Calculated properties

Compound	Space group	Case	Method	Remark	Result
intermetallic Fe5Co3	R32	-	r²SCAN	-	magnetic moment 2.4 μ_B/atom
Ba2ZrTiO6	Fm-3m	-	rigid-ion Morse (force field)	-	volume 14 Å3/atom
intermetallic ScPdSn	P63mc	-	r²SCAN	-	ħω_p (directional average) 4.316 eV; ω_p (basal plane) 3.963 eV; ω_p ∥ c 4.947 eV; ⟨ρλ⟩ (orientational average) 12.93 10⁻¹⁶ Ω m²; in-plane ρ_0 × λ (⊥ c) 16.61 10⁻¹⁶ Ω m²; ρ_0 × λ (∥ c) 8.954 10⁻¹⁶ Ω m²
CsCl-type FeSi	-	+2% biaxial strain in the (001) plane	PBEsol+DMFT	-	largest screened d-shell local moment in the paramagnetic phase 0.089 Bohr magnetons; max. d-shell μ_inst 1.570 Bohr magnetons; quasiparticle mass enhancement factor m*/m_b 1.280
Be2CdZn2Te5 (beryllium cadmium zinc telluride)	I-4m2	-	r²SCAN+D4	-	lowest optical-branch frequency at the BZ center (negative for an imaginary mode) 33.44 cm^-1; average high-frequency dielectric constant 7.442; long-wavelength refractive index n_∞ averaged over polarisation directions 2.728
intermetallic ZrSn	P4/mmm	-	RPA@r²SCAN	-	enthalpy of formation -0.5 eV atom⁻¹
InGa3Al2P6	Pmm2	-	LDA	-	volume 21 Å3/atom
SrCu2P (strontium copper phosphide)	I-4m2	-	GGA-PBEsol	without LO-TO splitting	highest-frequency Γ mode without LO–TO splitting 338 cm^-1
intermetallic VPd3	Pm-3m	+0.75% uniaxial strain along [111]	WC	not the ground state	density of states within about 0.2 eV of the Fermi energy 1.207 states/eV per atom; avg. Fermi velocity v_F 2.175 10⁵ m/s; spin polarization near E_F 88.01 %; maximum spin magnetic moment on a single atom 1.312 Bohr magnetons
HfZrSn2Se8	P-1	-	vdW-DF2	-	density of states within about 0.4 eV of the Fermi energy 0.481 states/eV per atom; formation energy referenced to the C2/m phases of ZrSnSe4 and HfSnSe4 0.117 meV/atom
intermetallic TiRh2Al	P4/mmm	-	r²SCAN	-	density of states within about 0.2 eV of the Fermi energy 0.658 states/eV per atom; avg. Fermi velocity v_F 3.351 10⁵ m/s; ħω_p (directional average) 4.070 eV; ω_p (basal plane) 4.658 eV; ω_p ∥ c 2.511 eV; ⟨ρλ⟩ (orientational average) 12.06 10⁻¹⁶ Ω m²
AuIn3As2Te2	P-4m2	+2.25% shear strain between [110] and [001]	GGA-PBEsol	without LO-TO splitting	highest-frequency Γ mode without LO–TO splitting 205 cm^-1
CaPdBi2O6 (calcium palladium bismuth oxide)	R3	-	SevenNet-l3i5 (machine-learned potential)	-	polycrystalline shear modulus in the Voigt-Reuss-Hill approximation 30.00 GPa; E_Hill 81.36 GPa; C11 153.4 GPa; C12 104.9 GPa; C13 66.71 GPa; C33 103.7 GPa
Fe3Si	Fm-3m	-1.6% uniaxial strain along [001]	PET-OMat-S (machine-learned potential)	-	elastic strain energy 1.462 meV/atom; uniaxial normal stress (compression negative) -2.670 GPa
GaInAsSb	Pmm2	-	PET-OMAD-S (machine-learned potential)	-	θ_D from the mean sound velocity 228.8 K
Sr6SeSTe4	C2/m	-	vdW-DF-cx	doubtful	electron effective mass m* 0.34 m0